Simulation summary

Formula, Space group, Theory, Calculated electronic band gap [eV]
BaCN2, R-3m, PBEsol0, 4.7
tetragonal strontium lanthanum aluminum oxide (SrLa₂AlO), "P4/mmm, #123", r2SCAN+D4, 0.0
NbCu5, F-43m, DFT (r2SCAN), 0.0
monoclinic PtTeCl₂, "P2₁/m, #11", r2SCAN+rVV10+SOC, 1.6